Calculated properties

Within rev-vdW-DF2, I substituting for Te (site 2 of 2) in Zn7S5Te2 in Cm (16.7% I) is found to have a calculated maximum bandgap in the neighbourhood of the Fermi energy of 0.824 eV and a calculated E_gap (HOMO-LUMO) of 0.000 eV.
WYN3 in Pmc21, #26 was studied in HSE06, where its calculated lowest direct bandgap equals 3.038 eV.
GaZn4Zr5 in P4/mmm, #123 was studied in PBEsol, where its min. optical phonon freq. at Γ (imag. as negative) equals 57.76 1/cm.
Ir3RhIn4 in I4/mmm was studied in r²SCAN+SOC, where its calculated bandgap equals 0.0 eV.